Simulation summary

BaP2Se6Zn (P312, No. 149) was studied in HSE06 hybrid DFT, where its volume per atom equals 29.1 Å^3/atom.